crystal & symmetry & method & result \\
\hline
La2Au12Si7 & P-3 & r²SCAN & electronic density of states N(EF) with SO coupling 0.27 per eV per atom \\
Cs2UBr6Cl & R-3 & r2SCAN+U shifted to the HSE06 gap & calculated absorption onset relative to the band gap 0.00 eV; E_onset (direct absorption, α = 10/μm) 1.86 eV; 589 nm absorption coefficient due to k-conserving transitions 0.070 per μm; photovoltaic efficiency limit of a 0.5 μm film from direct optical transitions 23.1 % \\
C7H9N2NaO6 & P-1 & HSE & calculated Eg^dir 2.17 eV; calculated band-gap energy (incl. SOC) 2.17 eV \\
Na2HfSnTe4 & P2/m & r2SCAN+rVV10 & Vzz(Hf) -13.1 ×10²¹ V/m²; asymmetry parameter of the electric field gradient at Hf 0.06; magnitude of CQ(Hf) 1064 MHz; maximum hafnium nuclear quadrupole resonance (NQR) frequency 228 MHz; Vzz(Sn) 1.89 ×10²¹ V/m²; asymmetry parameter of the electric field gradient at Sn 0.23 \\
Ag2NpBr5 & P1 & r2SCAN+rVV10 & dNN(Ag–Br) 2.73 Å; dNN(Np–Br) 2.85 Å \\
PtSO4 & Ibam & r2SCAN+rVV10 & bulk modulus 65 GPa \\
C20H16Cl2N2O4Zn2 & P-1 & r2SCAN+rVV10 & C 2p orbital occupancy per atom 2.8; mean energy of the filled carbon 2p states measured from the valence band edge -4.15 eV; O 2p orbital occupancy per atom 4.8; mean energy of the filled oxygen 2p states measured from the valence band edge -3.02 eV; Cl 3p orbital occupancy per atom 5.7; mean energy of the filled chlorine 3p states measured from the valence band edge -0.62 eV \\
C12H36Br8N6O2Pd3 & P-1 & r2SCAN+rVV10 & E above hull 95 meV/atom; cohesion energy 3.91 eV/atom; ρ 2.90 g/cc \\
Nb2Rh5Si & Pbam & r²SCAN & ⟨V_Bader⟩(Nb) 12.0 Å3; ⟨V_Bader⟩(Rh) 16.0 Å3; ⟨V_Bader⟩(Si) 11.1 Å3 \\
BaMgCoGa2 & P4/mmm & r²SCAN & μ_Ba 0.08 μ_B; μ_Co 0.74 μ_B \\
Ag6CdF12 & R-3 & r²SCAN & Ag-4d N(EF) per eV per Ag atom 0.78; Cd-4d N(EF) per eV per Cd atom 0.023; F-2p N(EF) per eV per F atom 0.19 \\
Cd2Ge2AsP3 & C2 & r²SCAN & G 36.8 GPa; Young's modulus 93.9 GPa; Poisson's ratio (μ) 0.28; ρ 4.83 g/cc; B 70.5 GPa; universal anisotropic index 0.67 \\